compound & space group & theory & result \\
\hline
SnBi$_{2}$Se$_{4}$ & Cmcm & HSE06 & calculated least direct gap 1.26 eV; calculated band gap with spin-orbit coupling 0.30 eV; calculated least direct gap with spin-orbit coupling 0.53 eV \\
Zn$_{3}$HfMg$_{2}$ & P4/mmm & r2SCAN & calculated band gap 0.00 eV \\